Computed values

amorphous Ga-Zn oxide (Ga:Zn = 5:1), O atom (bonded to 3 Ga; 2.97 Å from the defect) at an O vacancy (charge +2; the missing O was bonded to 3 Ga; nearest metals Ga at 2.3 Å, Ga at 2.3 Å, Ga at 2.9 Å, Ga at 3.0 Å and Zn at 3.3 Å)
functional: LAK on r²SCAN geometries
remark: such values missed their lab check; a learned potential made the glass; includes a lasting rearrangement of the glass; the sign means little, as η is near 1
C_Q(¹⁷O): -4.31 MHz

an As dangling bond (backed by two Ga and one Al) with added NH2 near the interface of Al2O3 on As-terminated GaAs(001), 1.0 Å into the GaAs from interface 2, the lower As-terminated (001) face of GaAs against Al2O3
functional: HISS
remark: one site in one model; a metastable level in HSE06; a lower structure may be missing; the passivant also bonds to other atoms; includes a wider rearrangement of the stack; the same calculation in HSE06 missed its lab check
ε(+2/+1) − E_VBM, GaAs: 0.13 eV

the gas-phase protolysis GeCl4 + HN(CH3)2 → GeCl3N(CH3)2 + HCl
functional: CCSD(T)//ωB97X-D3(BJ)
molar reaction enthalpy ΔrH at T = 298 K: 20.1 kJ mol⁻¹

α-quartz silicon(IV) oxide, P(Si)-Sn(Si) pair, charge 0, spin 1/2, about C1 symmetry, nucleus: O with 2 Si at 1.61 to 1.62 Å, 3.33 Å from the atom with the most spin
functional: r²SCAN on HSE06 geometries
oxygen-17 quadrupole coupling constant (QCC): -5.21 MHz
net unpaired spin inside the atomic Voronoi polyhedron: 0.035 electrons